Simulation summary

Fe3PtNi4 [Pmmm], -0.5% uniaxial strain along [100]
functional: PBEsol
longest Ni bond length in the first coordination shell: 2.577 Å
⟨ε_⊥⟩: 0.141 %

Ti2Ni3 [Cmcm]
functional: r²SCAN
longest Ni bond length in the first coordination shell: 2.816 Å

MnFe8Ni3 [Pmmm], at 10 GPa
functional: r²SCAN
longest Ni bond length in the first coordination shell: 2.451 Å
volume change: -4.819 %

PdNi3B2 [Fmm2], +1% uniaxial strain along [100]
functional: r²SCAN
longest Ni bond length in the first coordination shell: 2.209 Å
⟨ε_⊥⟩: -0.280 %